DFT results

Zr$_{2}$Ti$_{3}$Al in P-62c, hexagonal, point defect Al$_{Zr}^{×}$, 36-atom supercell, elemental reference states by r²SCAN → E$_{form}$ -0.14 eV